DFT results

[r2SCAN] barium copper tungsten oxide Ba2CuWO6 [I4/mmm], at 600 K: median phonon mean free path for heat conduction = 7.4 nm, median group velocity of heat-carrying phonons = 2.6 km/s, median heat-carrier lifetime = 2.9 ps
[r2SCAN] Dy2O2S [P-3m1], at 300 K: median phonon mean free path for heat conduction = 62 nm, median group velocity of heat-carrying phonons = 2.6 km/s, median heat-carrier lifetime = 23 ps
[r2SCAN] Nb2Co7 [Fmmm], at 600 K: median phonon mean free path for heat conduction = 8.6 nm, median group velocity of heat-carrying phonons = 2.4 km/s, median heat-carrier lifetime = 3.7 ps
[r2SCAN] calcium gold arsenide CaAuAs [P63/mmc], at 300 K: median phonon mean free path for heat conduction = 16 nm, median group velocity of heat-carrying phonons = 1.7 km/s, median heat-carrier lifetime = 9.2 ps
[r2SCAN] Ag2In2SiS6 [Cc], at 300 K: median phonon mean free path for heat conduction = 46 nm, median group velocity of heat-carrying phonons = 1.7 km/s, median heat-carrier lifetime = 22 ps
[r2SCAN+U] zinc vanadium oxide Zn2V3O8 [C2/m], at 300 K: median phonon mean free path for heat conduction = 37 nm, median group velocity of heat-carrying phonons = 3.7 km/s, median heat-carrier lifetime = 8.1 ps
[r2SCAN] calcium magnesium tin oxide CaMgSnO4 [Imma], at 600 K: median phonon mean free path for heat conduction = 15 nm, median group velocity of heat-carrying phonons = 3.4 km/s, median heat-carrier lifetime = 4.1 ps
[r2SCAN] chalcopyrite AgGaS2, at 300 K: median phonon mean free path for heat conduction = 13 nm, median group velocity of heat-carrying phonons = 1.6 km/s, median heat-carrier lifetime = 7.5 ps
[r2SCAN] PbCuP2O7 [P21/c], at 600 K: median phonon mean free path for heat conduction = 5.4 nm, median group velocity of heat-carrying phonons = 1.8 km/s, median heat-carrier lifetime = 3.1 ps
[r2SCAN+rVV10] Ge2O3 [R-3], at 300 K: median phonon mean free path for heat conduction = 200 nm, median group velocity of heat-carrying phonons = 3.8 km/s, median heat-carrier lifetime = 51 ps
[r2SCAN] potassium chromium selenide KCrSe2 [R-3m], at 600 K: median phonon mean free path for heat conduction = 7.8 nm, median group velocity of heat-carrying phonons = 2.2 km/s, median heat-carrier lifetime = 3.4 ps
[r2SCAN+rVV10] strontium gold telluride SrAu2Te2 [P-3m1], at 300 K: median phonon mean free path for heat conduction = 10 nm, median group velocity of heat-carrying phonons = 1.2 km/s, median heat-carrier lifetime = 7.0 ps
[r2SCAN] MgSbAsO6 [P-31c], at 300 K: median phonon mean free path for heat conduction = 47 nm, median group velocity of heat-carrying phonons = 3.7 km/s, median heat-carrier lifetime = 12 ps
[r2SCAN] CeBS3 [Pna21], at 300 K: median phonon mean free path for heat conduction = 27 nm, median group velocity of heat-carrying phonons = 2.5 km/s, median heat-carrier lifetime = 9.4 ps
[r2SCAN+rVV10] potassium copper sulfide K3CuS2 [R-3c], at 300 K: median phonon mean free path for heat conduction = 27 nm, median group velocity of heat-carrying phonons = 2.0 km/s, median heat-carrier lifetime = 11 ps
[r2SCAN] calcium phosphide Ca5P8 [C2/m], at 600 K: median phonon mean free path for heat conduction = 14 nm, median group velocity of heat-carrying phonons = 3.3 km/s, median heat-carrier lifetime = 3.4 ps
[r2SCAN+U] BaNiTeO6 [P312], at 300 K: median phonon mean free path for heat conduction = 27 nm, median group velocity of heat-carrying phonons = 2.7 km/s, median heat-carrier lifetime = 12 ps
[r2SCAN] wurtzite-stannite Cu2ZnSiSe4, at 300 K: median phonon mean free path for heat conduction = 160 nm, median group velocity of heat-carrying phonons = 2.2 km/s, median heat-carrier lifetime = 57 ps
[r2SCAN] yttrium scandium vanadium oxide YScV2O8 [I-4m2], at 300 K: median phonon mean free path for heat conduction = 5.0 nm, median group velocity of heat-carrying phonons = 3.0 km/s, median heat-carrier lifetime = 1.4 ps
[r2SCAN+rVV10] rubidium lanthanum yttrium sulfide Rb4La3YS8 [R-3m], at 300 K: median phonon mean free path for heat conduction = 34 nm, median group velocity of heat-carrying phonons = 2.2 km/s, median heat-carrier lifetime = 14 ps
[r2SCAN] RbSnIO6 [P6322], at 600 K: median phonon mean free path for heat conduction = 8.7 nm, median group velocity of heat-carrying phonons = 2.4 km/s, median heat-carrier lifetime = 4.2 ps
[r2SCAN+rVV10] Gd2GeI2 [P-3m1], at 600 K: median phonon mean free path for heat conduction = 19 nm, median group velocity of heat-carrying phonons = 1.7 km/s, median heat-carrier lifetime = 11 ps
[r2SCAN+rVV10] Cd2GeSiAs4 [I-4], at 300 K: median phonon mean free path for heat conduction = 210 nm, median group velocity of heat-carrying phonons = 2.2 km/s, median heat-carrier lifetime = 88 ps
[r2SCAN] olivine-type Mg2SiS4 [Pnma], at 300 K: median phonon mean free path for heat conduction = 29 nm, median group velocity of heat-carrying phonons = 3.5 km/s, median heat-carrier lifetime = 7.4 ps
[r2SCAN+U] MgFeScO4 [Imma], at 600 K: median phonon mean free path for heat conduction = 48 nm, median group velocity of heat-carrying phonons = 4.5 km/s, median heat-carrier lifetime = 9.5 ps
[r2SCAN+U] silver iron fluoride AgFeF5 [C2/c], at 300 K: median phonon mean free path for heat conduction = 2.4 nm, median group velocity of heat-carrying phonons = 2.1 km/s, median heat-carrier lifetime = 1.2 ps
[r2SCAN+rVV10] Ba3Sb2S7 [C2/c], at 600 K: median phonon mean free path for heat conduction = 19 nm, median group velocity of heat-carrying phonons = 1.9 km/s, median heat-carrier lifetime = 7.5 ps
[r2SCAN+U] manganese iron gallium oxide Mn2FeGaO6 [P1], at 300 K: median phonon mean free path for heat conduction = 34 nm, median group velocity of heat-carrying phonons = 3.8 km/s, median heat-carrier lifetime = 7.2 ps
[r2SCAN] SrRuSbO6 [P312], at 600 K: median phonon mean free path for heat conduction = 14 nm, median group velocity of heat-carrying phonons = 2.7 km/s, median heat-carrier lifetime = 5.4 ps
[r2SCAN] LaPO4 [Cmcm], at 300 K: median phonon mean free path for heat conduction = 26 nm, median group velocity of heat-carrying phonons = 3.2 km/s, median heat-carrier lifetime = 7.1 ps
[r2SCAN+rVV10] 2H-MoS2, at 600 K: median phonon mean free path for heat conduction = 74 nm, median group velocity of heat-carrying phonons = 3.7 km/s, median heat-carrier lifetime = 15 ps
[r2SCAN] lithium gold fluoride LiAuF6 [R-3], at 300 K: median phonon mean free path for heat conduction = 8.4 nm, median group velocity of heat-carrying phonons = 1.6 km/s, median heat-carrier lifetime = 5.1 ps